(010) Ho2NiSi3 surface (Fmmm, no. 69) by the study of adsorption in HSE06 (starting from r2SCAN's structures) -> ΔE$_{ads}$(CH$_3$) at the HSE06 level -0.15 eV